DFT (PBEsol) gives orthorhombic Fe6CoPtNi4 (Amm2, No. 38) a density of states within about 0.4 eV of the Fermi energy of 0.949 states/eV per atom, a spin polarization near the Fermi level of -28.54 % and a maximum spin magnetic moment on a single atom of 2.654 Bohr magnetons.

DFT (PBEsol) predicts that tetragonal UPd2Ge2 (I4/mmm, No. 139) has a density of states within about 0.4 eV of the Fermi energy of 1.632 states/eV per atom, a Hill shear modulus of 42.98 GPa, a VRH-averaged elastic modulus E of 117.2 GPa, a maximum spin magnetic moment on a single atom of 2.048 Bohr magnetons, an isotropic Poisson ratio (VRH) of 0.364 and a polycrystalline longitudinal sound velocity of 4.214 km s⁻¹. Experimentally, UPd2Ge2 (I4/mmm) has an ordered moment of 2 μB (ThCr2Si2 type, for U).

r²SCAN+D3(BJ) predicts that triclinic V2Pt2S6TeSe (P1, No. 1) (FM spin arrangement) has a density of states within about 0.4 eV of the Fermi energy of 0.246 states/eV per atom, a spin polarization near the Fermi level of 55.76 % and a maximum spin magnetic moment on a single atom of 1.228 Bohr magnetons.

AM05 gives trigonal CoNi4Ru2Al4 (P3m1, No. 156) a density of states within about 0.4 eV of the Fermi energy of 0.968 states/eV per atom, a spin polarization near the Fermi level of -5.69 % and a maximum spin magnetic moment on a single atom of 0.190 Bohr magnetons.

r2SCAN meta-GGA predicts that Hf3Co2Ti2Si5 (Pmm2) has a density of states within about 0.4 eV of the Fermi energy of 0.625 states/eV per atom.

optB88-vdW predicts that trigonal PtTiNb2S8 (P3m1, No. 156) (at a pressure of 1.5 GPa) has a density of states within about 0.4 eV of the Fermi energy of 0.381 states/eV per atom.

TPSS gives WGeO4 (P-421m) a density of states within about 0.4 eV of the Fermi energy of 0.311 states/eV per atom.

r2SCAN meta-GGA predicts that C12H16Cl2AuN4O2 (P-1) (-0.8% biaxial strain in the (001) plane) (remark: doubtful: the average over energy may be far from the value at the Fermi level itself, and can even change the other way) has a density of states within about 0.4 eV of the Fermi energy of 0.073 states/eV per atom.